crystal	space group	case	functional	remark	result
4H-SiC	P63mc	interstitial Ru, 4H polytype, charge -1, spin 1/2, about C1 symmetry, nucleus: C with 4 Si at 1.80 to 2.02 Å and 1 Ru at 2.17 Å, 2.17 Å from the atom with the most spin	PBEsol on HSE06 geometries	-	isotropic ¹³C hyperfine coupling a 1.69 MHz; axial ¹³C hyperfine coupling b (A∥ = a + 2b) 4.30 MHz; net spin on the atom (in its Voronoi cell) 0.048 electrons
diamond (carbon)	-	W at a substitutional site, charge 0, spin 1, about Td symmetry, nucleus: C with 4 C at 1.54 to 1.56 Å, 2.96 Å from the atom with the most spin, mean of 12 alike	r²SCAN on HSE06 geometries	in a test radical the isotropic part was over 25% off the all-electron value	isotropic ¹³C hyperfine coupling a 0.13 MHz; axial ¹³C hyperfine coupling b (A∥ = a + 2b) 0.64 MHz